Calculated properties

1. H₂PO₄⁻-induced splitting of the Si–N bond of the water-solvated silicon nitride cluster Si(NHSiH₃)F₂-NHSiH₃, 3 extra explicit H2O, [etchant] = 1 M, associative pathway: r2SCAN-D4/SMD//B3LYP-D4 (remark: this method missed its lab check; the change with temperature is unreliable; ωB97M-V's Si-N barriers are far below those from measured etch rates) log10 of the Eyring rate per bond in s⁻¹ (80 °C, 1 mol/L of etchant) 6.0, log10 of the Eyring rate per bond in s⁻¹ (160 °C, 1 mol/L of etchant) 5.4
2. entrance-channel complex of the gas-phase CoH(PF₃)₃ + CH₃CH₂I → CoH(C₂H₅)I(PF₃)₃ oxidative addition, multiplicity: singlet: ωB97M-V//ωB97X-D3(BJ) (remark: not checked against measurements) enthalpy at 298 K relative to the separated reactants -102.1 kJ/mol
3. oxidation of the Si–C bond in Si(OH)₂F-CH₃ (a cluster model of a low-k organosilicate dielectric) by aqueous H₂SO₅, multi-step oxidation pathway, 3 extra explicit waters, 1 mol L⁻¹ pre-associated etchant: LC-ωPBE-D3(BJ)/SMD//B3LYP-D4 (remark: this method missed its lab check; the change with temperature is unreliable) log10 of the Eyring rate per bond in s⁻¹ (80 °C, 1 mol/L of preassociated etchant) -13.5, log10 of the Eyring rate per bond in s⁻¹ (130 °C, 1 mol/L of preassociated etchant) -11.4
4. GaAlAs₂:Be (P-4m2, 12.5% of Ga sites, [Be] = 1.4×10²¹ cm⁻³), atomically ordered alloy, neutral dopants on a regular lattice, r2SCAN cell of the dopant-free crystal, SOC off: LAK on r2SCAN geometries (remark: the same calculation in HSE06 missed its lab check) rise of the absorption edge 0.362 eV, optical effective mass of the holes 0.532 m_e, unscreened plasma energy 1.88 eV
5. tetragonal Al₃Hf in I4/mmm, No. 139, freestanding (112) thin film (t = 0.47 nm), TiAl3-type structure, 2 atomic layers, 300 K, conduction along [11̄0]: PBEsol on rescaled r2SCAN geometries (remark: not checked against measurements) ballistic conductance per width (Fermi level shifted by -0.2 eV) 3.54 G₀/nm, ballistic conductance per width (Fermi level shifted by -0.1 eV) 2.83 G₀/nm, ballistic conductance per width (Fermi level shifted by +0.1 eV) 2.47 G₀/nm, ballistic conductance per width (Fermi level shifted by +0.2 eV) 2.58 G₀/nm
6. the reaction SiHCl3* → SiCl3* + H* on Si-terminated CoSi2(111) precovered with 3.4 acac per nm², 1.49 nm² cell, acac: acetylacetonate: rev-vdW-DF2 (remark: this method missed its lab check on clean surfaces' barriers; the layer has a lower arrangement that the search missed; counts from the reactant's rearranged layer; the barrier may be too low, as DFT didn't follow the whole path; a lower path may have been missed) energy of the transition state relative to the gas-phase reactant 1.82 eV
7. corundum (aluminum oxide), C_{Al}–V_{O} pair, spin magnetic moments of 0 and 1 μB in charge states +3 and +2, respectively, metastable in charge state +2: DD-r2SCAN (remark: it has rearranged away from the named sites; one charge is never the lowest (negative U); an unsure charge correction; such values missed their lab check) relaxation energy (charge +3, from the geometry of charge +2) 1.85 eV, Huang Rhys factor (charge +3, from the geometry of charge +2) 28, effective phonon energy (charge +3, along the +3/+2 configuration coordinate) 59 meV, relaxation energy (charge +2, from the geometry of charge +3) 1.78 eV, Huang Rhys factor (charge +2, from the geometry of charge +3) 27, effective phonon energy (charge +2, along the +3/+2 configuration coordinate) 58 meV
8. NH₂ adsorbate on Rh(211) precovered with ethylcyclopentadienyl at an areal density of 1.7 nm⁻², in-plane cell area 1.78 nm²: rev-vdW-DF2 shortest bond from adsorbate N to surface Rh 2.05 Å, N-H bond length within the adsorbate 1.02 Å
9. hexagonal WC (tungsten carbide) in P6̄m2, No. 187, F diffusing interstitially, via kick-out of C by F, along the fastest direction [001], p(HF) = p(H₂) = 1 bar, assuming a dilute solution and no compound formation: r2SCAN+rVV10 + harmonic transition-state theory on rescaled r2SCAN geometries and vibrations (remark: not checked against measurements; a lower path may have been missed) log10 of the permeability in atoms/(m s) (100 °C) -99.0, log10 of the permeability in atoms/(m s) (400 °C) -46.9, log10 of the permeability in atoms/(m s) (800 °C) -22.6
10. a-C:H network whose H atomic fraction is 36% (represented by C₉₆H₅₄), reaction C=C + HCl → C(Cl)-CH of one molecule with one C=C bond, typical 1.36 Å C=C double bond, with 3 C on the attacked C and 3 C on the other C at 117° and 117° to it: r2SCAN+rVV10 (remark: this method missed its lab check on reaction energies; the glass is a bond-switching model) reaction energy (from the free gas and the empty glass, negative if favourable) 1.25 eV
11. amorphous In-Ga-O with In:Ga = 2:1, 12 O atoms (those within 4 Å of the defect) at interstitial H (charge -1; as H on metal; nearest metals In at 1.8 Å, In at 2.0 Å, Ga at 2.7 Å, In at 3.5 Å and In at 3.6 Å): DFT-r2SCAN (remark: not checked against measurements; a learned potential made the glass; usually not the lowest form at this charge; includes a lasting rearrangement of the glass; without the cell's charged background, about 0.2 eV higher per unit of positive charge) mean initial-state O 1s binding-energy shift (relative to the same atoms without the defect) -0.08 eV
12. aqueous conversion of [Fe(C2H7NO)2(H2O)2]²⁺ (octahedral, quintet, ligand bound by 2 alcohol OH and 2 amine N, protonated at coordinated alcohol O ×2) to [Fe(C2H7NO)2(H2O)3]²⁺ (octahedral, quintet, ligand bound by 1 alcohol OH and 2 amine N, protonated at alcohol O and coordinated alcohol O), balanced by liquid water; ligand, in any protonation state: ethanolamine: ωB97M-V/SMD//B3LYP-D4 with no outer waters (remark: not checked against measurements) standard Gibbs energy change at 25 °C 19.0 kJ/mol
13. slab model of the orthorhombic Pbcn ZrO₂ (101) surface (free-standing, 5 cation layers), orientation given in the axes of a 5.0 × 5.6 × 5.2 Å cell, both faces clean: PBEsol on r2SCAN+rVV10 geometries (remark: not checked against measurements; the Pbcn crystal isn't quite a minimum; it may have no barrier to the lower form; only metastable) surface energy (mean of both faces) 1.46 J/m², magnitude of the difference between its faces' vacuum levels 0.34 eV
14. SiF₄* dissociation into SiF₃* and F* on Si-terminated NbSi₂(101̄2) with 5.2 preadsorbed Cl atoms per nm², in-plane cell area 1.53 nm²: RPBE//rev-vdW-DF2 (remark: the reactant is unbound in this method, so this means little) activation barrier from the adsorbed reactant 1.47 eV
15. cleavage of the Si-N bond in Si(NHSiH₃)₂(NH₂)-NHSiH₃ (Si3N4 cluster model) by aqueous HF in the presence of HCl, with 3 extra water molecules treated explicitly, 1 mol L⁻¹ preassembled etchant, via an associative pathway: LC-ωPBE-D3(BJ)/SMD//B3LYP-D4 (remark: this method missed its lab check; the change with temperature is unreliable; ωB97M-V's Si-N barriers are far below those from measured etch rates) log10 of the Eyring rate per bond in s⁻¹ (80 °C, 1 mol/L of preassociated etchant) 8.9
16. zinc-blende-type AlN alloyed with Be and Zr at cation fractions of 4.17% and 4.17%, respectively, 0 GPa, Al₄₄Be₂Zr₂N₄₈ quasirandom supercell, single configuration: r2SCAN+rVV10 (remark: not checked against measurements) energy relative to the wurtzite phase 62.6 meV per formula unit
17. Ga vacancy near the interface of Si₃N₄ on polar Al₀.₂₅Ga₀.₇₅N, 5.8 Å deep in Al₀.₂₅Ga₀.₇₅N, measured from interface 1 (metal-polar (0001) face of Al₀.₂₅Ga₀.₇₅N against Si₃N₄), 4 N neighbours: DFT-r2SCAN (remark: one site in one model; the same calculation in HSE06 missed its lab check) transition level above valence band of Al0.25Ga0.75N (0/-1) 1.13 eV, transition level above valence band of Al0.25Ga0.75N (-1/-2) 1.48 eV, transition level above valence band of Al0.25Ga0.75N (-2/-3) 1.96 eV
18. NbH₂F₃ + AlH₃ → NbH₃F₂ + AlH₂F (gas-phase ligand exchange): ωB97M-V//ωB97X-D3(BJ) (remark: not checked against measurements) reaction enthalpy at 298 K -65.2 kJ/mol, Gibbs energy of reaction at 100 °C and 1 bar -70.2 kJ/mol, Gibbs energy of reaction at 200 °C and 1 bar -71.6 kJ/mol, Gibbs energy of reaction at 300 °C and 1 bar -73.0 kJ/mol, Gibbs energy of reaction at 400 °C and 1 bar -74.3 kJ/mol
19. transfer of one hydrogen atom from CH₃OH* to the surface, leaving CH₃O*, on Ru(101̄5) initially covered with 1.8 EtCp groups/nm², in-plane cell area 1.69 nm²: rev-vdW-DF2 O-H distance in the transition state (breaking bond) 1.36 Å, magnitude of the transition state's imaginary frequency (rigid slab) 1039 cm-1, net Bader charge on the adsorbate in the transition state -0.36 e, zero-point correction to the forward barrier -0.20 eV
20. the aqueous cleavage of the Si-O bond of Si(CH3)2(OH)-OSi(OH)3 (a cluster model of a low-k organosilicate) by HF with H3O⁺, 3 further explicit waters, etchant at 1 mol/L, its parts already together, direct path with no adduct: ωB97M-V/C-PCM//B3LYP-D4 (remark: this method missed its lab check) log10 of the Eyring rate per bond in s⁻¹ (25 °C, 1 mol/L of preassociated etchant) -1.6
21. O diffusion away from the bulk at the Si-terminated ZrSi₂(021) surface, cell axes with c < a < b, adsorbed O at 9.8 nm⁻² (6/cell), least-bound atom only, rest left on the surface, outward from its best site 2.58–5.16 Å into the slab to its best site in the top 2.58 Å: BEEF-vdW + harmonic transition-state theory on rescaled rev-vdW-DF2 geometries and vibrations (remark: not checked against measurements) log10 of the rate constant in s⁻¹ (200 °C) 1.9, log10 of the rate constant in s⁻¹ (300 °C) 3.8, log10 of the rate constant in s⁻¹ (400 °C) 5.2
22. wurtzite gallium(III) nitride, Al_{Ga}–Si_{Ga} pair, charge +1, Cs symmetry, local vibrational mode: the 6th highest of 9 found about its light atoms, in a phonon gap: DFT-r2SCAN (remark: further local modes may be missing) share of the mode's kinetic energy (on the defect's Si) 0.25, share of the mode's kinetic energy (on the defect's Al) 0.23, share of the mode's kinetic energy (on an N 1.78 Å from the defect's Si, the highest in share of 3 such) 0.07, share of the mode's kinetic energy (on an N 1.78 Å from the defect's Si, the 2nd highest in share of 3 such) 0.06, share of the mode's kinetic energy (on an N 1.88 Å from the defect's Al, the higher in share of 2 such) 0.04, share of the mode's kinetic energy (on an N 1.88 Å from the defect's Al, the lower in share of 2 such) 0.03
23. NH₂/NH-terminated β-Si₃N₄(0001) (6.0 NH₂ nm⁻², 6.0 NH nm⁻²), band of the symmetric N-H stretch of NH2 bonded to Si (one mode per cell) at the reacting site after the step Ru(chd)(CO)3 → Ru(chd)(CO)2* + CO (chd = 1,3-cyclohexadiene), in-plane cell area of 1.5 nm²: r2SCAN+rVV10 (remark: not checked against measurements; the product may have lower forms) infrared intensity (per cell, field normal to the surface) 0.6 km/mol
24. CuInP₂Se₆ monolayer, CuInP₂S₆ structure type, initially polar structure relaxed under +2% biaxial strain, P pointing up: HSE06 on r2SCAN+rVV10 geometries (remark: not checked against measurements) calculated band gap 1.85 eV